HSE06 gives the N–Mg complex (N_C–Mg_C) in diamond (C) (charge +1, spin 1, about C3v symmetry) (remark: such values missed their lab check; not corrected for spin contamination) a spin-spin contribution to the zero-field splitting D of 2272 MHz and an absolute value of the rhombic ZFS parameter E (spin-spin part) of 0.00 MHz.